Task: estimate the r2SCAN meta-GGA result for rock-salt ScS.
Answer: volume-normalized absorption cross section of a small nanosphere in water (400–700 nm) 58 μm²/μm³ and volume-normalized absorption cross section of a small nanosphere in water (700–1350 nm) 3.3 μm²/μm³

Q: What does r2SCAN meta-GGA give for Sr₂ZrPt₇Ge₃ (space group I4̄m2)?
A: The volume-normalized absorption cross section of a small nanosphere in water (400–700 nm) is 15 μm²/μm³ and the volume-normalized absorption cross section of a small nanosphere in water (700–1350 nm) is 4.3 μm²/μm³.

Q: What does r2SCAN meta-GGA give for V6IrSi (space group Pm-3)?
A: The volume-normalized absorption cross section of a small nanosphere in water (400–700 nm) is 10 μm²/μm³ and the volume-normalized absorption cross section of a small nanosphere in water (700–1350 nm) is 2.6 μm²/μm³.

Task: estimate the r2SCAN meta-GGA result for ZrCuGaGe (space group P4/nmm).
Answer: volume-normalized absorption cross section of a small nanosphere in water (400–700 nm) 15 μm²/μm³ and volume-normalized absorption cross section of a small nanosphere in water (700–1350 nm) 6.8 μm²/μm³